Calculated properties

Calculations on migration of the Zn interstitial in GaP (path: the lowest for long-range travel, charge 0) with r2SCAN meta-GGA (remark: a rival form or path lies close; not checked against measurements) yield a migration energy E_m at ΔV/V_0 = -1.5% (hydrostatic) of 1.079 eV, a migration energy E_m at ΔV/V_0 = +1.5% (hydrostatic) of 1.095 eV, a lowest migration barrier over all orientations under -2% biaxial strain in the (001) plane of 0.947 eV, a lowest migration barrier over all orientations under +2% biaxial strain in the (001) plane of 1.018 eV, a migration energy at -1% strain under uniaxial stress along [110], most favorable orientation of 1.046 eV and a migration energy at +1% strain under uniaxial stress along [110], most favorable orientation of 1.074 eV. Calculations on migration of the Ar interstitial in anatase (TiO₂) (path: the lowest for long-range travel, charge 0) with r2SCAN meta-GGA (remark: a rival form or path lies close; not checked against measurements) yield a migration energy E_m at ΔV/V_0 = -1.5% (hydrostatic) of 0.722 eV, a migration energy at -1% strain under uniaxial stress along [100], most favorable orientation of 0.480 eV and a migration energy at +1% strain under uniaxial stress along [100], most favorable orientation of 0.523 eV. With DFT (PBEsol), we obtain for Sn migration by the vacancy mechanism in Pt (Fm-3m) (path: the lowest for long-range travel, on Pt's site, paired with a vacancy of Pt) (remark: this method missed its lab check) a migration energy E_m at ΔV/V_0 = -1.5% (hydrostatic) of 1.518 eV, a migration energy E_m at ΔV/V_0 = +1.5% (hydrostatic) of 1.381 eV, a lowest migration barrier over all orientations under -2% biaxial strain in the (111) plane of 1.431 eV, a lowest migration barrier over all orientations under +2% biaxial strain in the (111) plane of 1.343 eV, a migration energy at -1% strain under uniaxial stress along [100], most favorable orientation of 1.395 eV and a migration energy at +1% strain under uniaxial stress along [100], most favorable orientation of 1.347 eV. With r2SCAN meta-GGA, we obtain for La migration by the vacancy mechanism in cubic Y2O3 (Ia-3) (path: the lowest for long-range travel, on Y's site, paired with a vacancy of Y, charge -3) (remark: a rival form or path lies close; not checked against measurements) a migration energy E_m at ΔV/V_0 = -1.5% (hydrostatic) of 2.762 eV, a migration energy E_m at ΔV/V_0 = +1.5% (hydrostatic) of 2.784 eV, a lowest migration barrier over all orientations under -2% biaxial strain in the (001) plane of 2.531 eV, a lowest migration barrier over all orientations under +2% biaxial strain in the (001) plane of 2.521 eV, a migration energy at -1% strain under uniaxial stress along [110], most favorable orientation of 2.760 eV and a migration energy at +1% strain under uniaxial stress along [110], most favorable orientation of 2.682 eV.